orthorhombic copper monotelluride (001) covered by hexagonal SrPd5 (10-10) was studied in r²SCAN+rVV10, where its work of separation equals 1.48 J/m², its shortest distance across equals 2.54 Å and its contact potential equals 0.582 eV.
Within r²SCAN+rVV10 with HSE06 band edges, Ruddlesden-Popper Ba2ZrS4 (001) on orthorhombic SrCaSn (100) is found to have a valence offset (film less substrate) of -2.10 eV and a conduction offset (film less substrate) of -1.36 eV.
hexagonal zinc oxide (11-20) covered by monoclinic lanthanum niobate (010) was studied in r²SCAN+rVV10, where its work of separation equals 1.71 J/m², its shortest distance across equals 1.95 Å and its interface dipole equals -0.0777 eV.
Within r²SCAN with HSE06 band edges, Zn on Ga2AsSb(110) (remark: this method failed a lab check: a barrier's change between two contacts on one III–V crystal; this method failed a lab check: a barrier's change between two nitrides or other such compounds on Si or Ge) is found to have an electron barrier of 0.128 eV and a hole barrier of 0.283 eV.
monolayer copper tungsten sulfide stacked on monolayer hafnium disulfide was studied in HSE06 with r²SCAN's spin-orbit shift, where its calculated lower sheet's gap equals 2.01 eV and its calculated upper sheet's gap equals 2.48 eV.
Within r²SCAN+rVV10, P4/mmm K2PdCl4(100) on F-43m GaAs(111)B is found to have a work of separation of 0.231 J/m², a shortest distance across of 2.40 Å and an interface dipole of -1.76 eV.
a Nb3Pb electrode on a-HfSiO4 was studied in r²SCAN with HSE06 band edges (remark: a learned potential made the glass; doubtful), where its hole barrier equals 4.33 eV.
Fm-3m NdS(100) on I-42m Cu2CdSnS4(001) was studied in r²SCAN+rVV10, where its shortest distance across equals 2.76 Å and its interface dipole equals -2.30 eV.
Within DFT-r2SCAN, Te2O5 (P2_1, no. 4) is found to have a bulk modulus of 52 GPa.
ordered In0.75Ga0.25N (Cm, no. 8) was studied in DFT-r2SCAN, where its volume equals 14.5 Å³/atom.
Within HSE06 with r²SCAN's spin-orbit shift, PtSe2 on ZrSe2 is found to have a calculated lower sheet's gap of 1.08 eV and a calculated upper sheet's gap of 1.74 eV.
Within r²SCAN+rVV10, P63/mmc Be(10-11) on I4/mmm Ca4As2O(101), fit 3 (remark: this method failed a lab check: work of separation) is found to have a work of separation of 1.46 J/m².
an indium phosphide/GaSb0.5P0.5 heterostructure grown on InP(001) was studied in HSE06 + spin-orbit coupling, where its electron barrier from the first layer into the second equals 0.392 eV, its hole barrier from the first layer into the second equals -0.709 eV, its calculated first layer's gap equals 1.38 eV and its calculated second layer's gap equals 1.07 eV.
Within r²SCAN+rVV10 with HSE06 band edges, cubic gallium arsenide (110) on cubic strontium telluride (100), lattice match 2 is found to have a valence offset (film less substrate) of 0.401 eV and a conduction offset (film less substrate) of -0.490 eV.
Within r²SCAN+rVV10, rhombohedral bismuth selenide (0001) covered by monoclinic scandium niobate (010) is found to have a work of separation of 0.307 J/m², a shortest distance across of 3.02 Å and an interface dipole of 0.113 eV.
orthorhombic silicon disulfide (100) covered by hexagonal titanium (0001), lattice match 3 was studied in r²SCAN+rVV10 (remark: this method failed a lab check: work of separation), where its work of separation equals 2.74 J/m².
SbTa on amorphous SiO2 was studied in DFT-r2SCAN (remark: a learned potential made the glass), where its effective work function equals 4.40 eV, its work function of the parted electrode equals 4.45 eV and its unrelaxed work of separation equals 0.037 J/m².
Within r²SCAN+rVV10 with HSE06 band edges, cubic strontium oxide (100) on silica (001) [P4_12_12] is found to have a valence offset (film less substrate) of 1.71 eV and a conduction offset (film less substrate) of -1.07 eV.
BaCa2O3 (P-3m1, no. 164) was studied in DFT-r2SCAN, where its net magnetic moment equals 0.00 μB/atom.
Within DFT-r2SCAN, Nb3Al on amorphous Al2O3 (remark: a learned potential made the glass; this method failed a lab check: effective work function on HfO₂) is found to have an effective work function of 3.92 eV.
Pca21 ZrO2(110) on R-3 Zn2SiO4(11-20) was studied in r²SCAN+rVV10, where its work of separation equals 1.72 J/m², its shortest distance across equals 1.89 Å and its interface dipole equals -2.22 eV.
Within r²SCAN+rVV10, hexagonal molybdenum diselenide (0001) covered by cubic calcium oxide (100) is found to have a work of separation of 0.406 J/m², a shortest distance across of 3.19 Å and an interface dipole of -0.553 eV.
Ba0.5Pb0.5SnO3/KNbO3 on Ba0.5Pb0.5SnO3(001) was studied in a dielectric-dependent hybrid + spin-orbit coupling, where its hole barrier from the first layer into the second equals -0.288 eV, its calculated first layer's gap equals 3.03 eV and its calculated second layer's gap equals 2.69 eV.
Within r²SCAN+rVV10, scheelite-type CaZnF4 (112) covered by enargite-type copper selenophosphate (010) is found to have a work of separation of 0.504 J/m², a shortest distance across of 2.08 Å and an interface dipole of -0.711 eV.